Crystal & Symmetry & Method & Volume-normalized absorption cross section of a small nanosphere in water (400–700 nm) [μm²/μm³] & Volume-normalized absorption cross section of a small nanosphere in water (700–1350 nm) [μm²/μm³] \\
\hline
rhombohedral Ir$_{6}$Nb$_{7}$ & R-3m & DFT (r2SCAN) & 9.4 & 3.5 \\
cubic Ta$_{4}$SiSe$_{8}$ & F-43m & DFT (r2SCAN) & 11 & 4.0 \\
hexagonal Ga$_{4}$In$_{3}$Ge$_{2}$ & P-62m & DFT (r2SCAN) & 4.3 & 1.5 \\
orthorhombic Ag$_{2}$Pd$_{2}$Ca$_{7}$ & Imm2 & DFT (r2SCAN) & 46 & 4.7 \\